compound & symmetry & case & theory & remark & result \\
\hline
GaInSeTe$_2$ monolayer of the α-In$_2$Se$_3$ structure type, stacked Te-Ga-Se-In-Te upward from the bottom & - & the polar form is the one with its fourfold metal below, lowest form kept from a search in a 1×1 cell, on the polar form's lattice, space group P3m1 & r2SCAN+rVV10 & not checked against measurements; only roughly relaxed, and may have returned to the polar or another known form & absolute potential difference between the vacua on its two sides 1.12 V; thickness from atomic positions (z$_{max}$ − z$_{min}$) 6.71 Å \\
hcp Ru (10$\bar{1}$3)[1$\bar{2}$10] symmetrical tilt grain boundary containing Ni & - & substituting for Ru, 4.5 solute atoms per nm² & r2SCAN & - & shortest Ni–Ru interatomic distance 2.47 Å; nearest-neighbour Ni–Ni spacing (minimum) 2.70 Å; net Bader charge of the Ni solute atom 0.03 e; solute-induced expansion normal to the boundary (relative to the clean boundary) -0.08 Å \\
ZB ZnS(110) at a coverage of 1 H$_2$S per top-layer Zn (2/3 as H$_2$S*, 1/3 as SH* + H*) & - & band of the wag of SH2 bonded to Zn (mixed with the rock of SH2 bonded to Zn; the 2nd highest in wavenumber of 3 such; one mode per cell) at the reacting site after the step S-H* + MoO2Cl2 → S-MoO2Cl* + HCl, 1.2 nm² cell & r2SCAN+rVV10 & not checked against measurements; the product may have lower forms & I$_{IR}$ per cell (E ⊥ surface) 1.7 km/mol \\
amorphous In-Ga-Zn oxide (In:Ga:Zn = 10:1:1) & - & O atom (bonded to 2 In, 1 Ga and 1 Zn; 2.91 Å from the defect) at an O vacancy holding one H (charge -1; as H on metal; the missing O was bonded to 2 In and 1 Ga; nearest metals In at 1.6 Å, In at 2.1 Å, Ga at 2.4 Å, Zn at 3.6 Å and In at 3.9 Å) & HSE06 on r2SCAN geometries & such values missed their lab check; a learned potential made the glass; it may ionize in a larger cell; metals trap two of the electrons, and in HSE06 such forms are almost never as stable as charge +1 & oxygen-17 quadrupolar coupling C_Q 2.02 MHz \\
hydroxylated MgO(111), with 13.1 bridging OH per nm² & - & band of the rock of CH3 bonded to N (the 2nd highest in wavenumber of 3 such; 3 modes per cell) at the reacting site after the step O-H* + Hf(NMe2)4 → O-Hf(NMe2)3* + HNMe2, 0.9 nm² cell & PBEsol & not checked against measurements; the product may have lower forms; rough, from few k-points & in-plane infrared intensity I$_x$ + I$_y$ per cell 26 km/mol \\
uncovered TiN(100) substrate & - & one impact of a neutral 25 eV Xe atom, incident along the normal, aimed at a point 0.1 Å from the highest Ti atom, on a line that passes 0.10 Å from Ti 0.2 Å below the top and 0.10 Å from N 2.2 Å below the top, slab at 0 K & r2SCAN molecular dynamics & one trajectory, not a mean & maximum depth d$_{max}$ of Xe below the topmost host atom (negative above it) -0.99 Å; closest approach d$_{min}$ of the incident particle to any N atom 2.55 Å; closest approach d$_{min}$ of the incident particle to any Ti atom 1.93 Å; peak recoil kinetic energy of any single Ti atom in the slab 7.82 eV; peak recoil kinetic energy of any single N atom in the slab 2.13 eV \\
a-In–Ga–Zn–O with cation ratio In:Ga:Zn = 1:4:1 & - & In atom (neighbours O at 2.11, 2.14, 2.19, 2.21, 2.33 and 2.45 Å; nearest metal Ga at 3.04 Å; 4.19 Å from the defect) at an O vacancy holding one H (charge 0; as H on metal; the missing O was bonded to 2 Ga and 1 Zn; nearest metals Ga at 1.8 Å, Ga at 1.9 Å, Zn at 2.1 Å, Zn at 3.5 Å and In at 3.7 Å) & r2SCAN & not checked against measurements; a learned potential made the glass; it may ionize in a larger cell; this method's Ga and In couplings were 30 to 70% too small in two measured radicals; the isotropic part lacks core polarization; this form is never the stable one in HSE06 & isotropic hyperfine constant A$_{iso}$ of ¹¹⁵In 62.0 MHz; ¹¹⁵In hyperfine coupling tensor principal component (smallest in magnitude) 61.4 MHz; principal ¹¹⁵In hyperfine coupling constant of intermediate magnitude 61.5 MHz; ¹¹⁵In hyperfine coupling tensor principal component (largest in magnitude) 63.1 MHz \\
breaking of the silicon-silicon bond in Si(SiH$_3$)(OH)$_2$-SiH$_3$ (a molecular model of silicon) by HF under aqueous conditions & - & no further explicit waters, etchant at 1 mol/L, direct path with no adduct & ωB97M-V/SMD//B3LYP-D4 & this method missed its lab check & in vacuo electronic energy contribution to the free energy of activation at 25 °C 116.0 kJ mol⁻¹; continuum solvation contribution to ΔG‡ at 25 °C 7.0 kJ mol⁻¹; ΔZPVE term in ΔG‡ (25 °C) -1.8 kJ mol⁻¹; thermal correction to ΔH‡ at 25 °C (ZPE not included) -2.8 kJ mol⁻¹; entropic contribution (−TΔS‡) to the Gibbs free energy of activation at 25 °C 34.2 kJ mol⁻¹ \\
(01$\bar{1}$2) InF$_3$ surface & - & ligand transfer F* + AlCl(CH3)2 → Cl* + AlF(CH3)2, which hands Cl to a top In atom (originally bonded to 6 F; already with 1 Cl in place of as many F), 1.17 nm² cell & transition-state theory on ωB97M-V//r2SCAN+rVV10 & r2SCAN+rVV10 missed its lab check on barriers; a barrierless path may exist; a higher saddle may lie on the way; a lower path may exist; other bonds change too; the barrier may be largely the molecule's release from another site; the products lie above the transition state & log10 k (k in s⁻¹) at 150 °C, starting from the adsorbed state -1.5; log10 k (k in s⁻¹) at 250 °C, starting from the adsorbed state 1.1; log10 k (k in s⁻¹) at 350 °C, starting from the adsorbed state 2.9 \\
alpha-Ga$_2$O$_3$ & - & rhodium-on-gallium substitution & HSE06 & - & ZPL energy for electron capture by the +1 charge state 3.01 eV; reorganisation energy λ for electron capture by a centre of charge +1 0.83 eV; average vibrational quantum for electron capture by a centre of charge +1 76 meV; HR factor S, lower limit (e⁻ capture, charge state +1) 10.8; classical barrier for electron capture by multiphonon emission at a center of charge +1 1.45 eV; PL peak position for radiative electron capture by the +1 charge state 2.19 eV \\
α-cristobalite SiO2(101) with 4.9 OCH3 per nm² & - & surface C atom (bonded to 2 H and O, and to O of the adsorbate; 0.1 Å below the adsorbate-free surface's top heavy atom) beside reacted O2 (turned into HO2 (with H from the slab, on C)), coverage 0.61 per nm² & HSE06 ΔSCF on r2SCAN+rVV10 geometries & its lab check passed, but had no case like this; other products may be lower & C 1s BE (vs. E$_{vac}$ of the adsorbate-free surface, one-point calibration to experiment) 292.84 eV \\
wurtzite GaN & P63mc & Fe on Ga's site next to a vacancy of Ga, net spin 5 μB at charge -1 and 6 μB at charge -2 & HISS & may be a broken-symmetry spin state; the spin is unsure; such values missed their lab check & reorganisation energy λ for q = -1, starting at the q = -2 equilibrium geometry 0.56 eV; dimensionless Huang–Rhys coupling constant S for the defect relaxing in charge state -1 from its charge -2 geometry 11; effective phonon energy ħΩ in charge state -1, along the -1/-2 configuration coordinate 43 meV; reorganisation energy λ for q = -2, starting at the q = -1 equilibrium geometry 0.58 eV; dimensionless Huang–Rhys coupling constant S for the defect relaxing in charge state -2 from its charge -1 geometry 11; effective phonon energy ħΩ in charge state -2, along the -1/-2 configuration coordinate 45 meV \\
W & Im$\bar{3}$m & iridium replacing tungsten at the pure edge (1/2)⟨111⟩ dislocation, Burgers vector 1/2⟨111⟩, line along ⟨112⟩, glide plane (110), one defect per 7.7 Å of line & PBEsol & - & distance from the dislocation core center to the most stable site 0.7 Å \\
aluminum substituting for germanium in a free-standing black-phosphorus-like puckered GeSe monolayer & - & - & r2SCAN+rVV10 & a lower bound, as the guest's own compounds aren't counted; not checked against measurements & E^f(q = 0) at the Ge-rich limit, Al chemical potential set by bulk fcc Al -0.59 eV; E^f(q = 0) at the Se-rich limit, Al chemical potential set by bulk fcc Al -0.76 eV \\
gadolinium- and titanium-doped Pca2_1 Hf$_{0.5}$Zr$_{0.5}$O$_2$ with the two dopants on 6.25% and 3.12% of the cation sites respectively and 1.56% of the O sites vacant for charge compensation & - & stress-free, one quasi-random Zr15Hf14Gd2TiO63 cell, single domain, axis 1 the long one and 3 along the polarization as counted from fluorite & LDA & not checked against measurements; uncertain, as one strain is very soft; functionals disagree widely & d$_{33}$ -2.4 pm/V \\
*(CH$_3$)$_3$CNH$_2$ → *(CH$_3$)$_3$CNH + *H on (CH$_3$)$_3$CN*-precovered Mo(110), 2.9 (CH$_3$)$_3$CN* nm⁻² & - & 1.75 nm² cell & optB88-vdW//rev-vdW-DF2 & the same calculation in rev-vdW-DF2 missed its lab check on clean surfaces' barriers & E$_a$ from the adsorbed reactant 0.91 eV; apparent activation energy relative to the gas-phase reactant 0.33 eV \\